With HSE06 ΔSCF on r2SCAN+rVV10 geometries, we obtain for a surface Zr atom (bonded to 6 O, and to Si of the adsorbate; 0.9 Å below the adsorbate-free surface's top heavy atom) beside reacted Si2H6 (split into SiH3 (on O) and SiH3 (on Zr)) on bare m-ZrO₂(-111) surface (coverage 0.75 per nm²) (remark: its lab check passed, but had no case like this; other products may be lower; less sure for a transition metal in a compound) a core-level Zr 3d5/2 binding-energy shift (relative to the substrate's own line) of -0.46 eV.